When an interstitial F atom beneath the NiSi2(111) surface with Si termination (least strongly bound atom of the F adlayer (9.8 nm⁻², 5 per cell), lowest-energy site at a depth of up to 2.58 Å, other adatoms remaining on the surface) is calculated with rev-vdW-DF2 (remark: this method missed its lab check on pure metals; reference state: metastable, as a structure with another adatom moved lies lower), the energy relative to F on the surface is 2.23 eV.
When interstitial F in the subsurface of Si-terminated tetragonal WSi2(112) (least strongly bound atom of the F adlayer (9.7 nm⁻², 8 per cell), lowest-energy site at a depth of up to 2.15 Å, other adatoms remaining on the surface) is calculated with rev-vdW-DF2 (remark: this method missed its lab check on pure metals; a host atom moved far off its site; metastable, as a structure with a displaced host atom lies lower; reference state: metastable, as a structure with another adatom moved lies lower), the energy relative to F on the surface is 2.83 eV.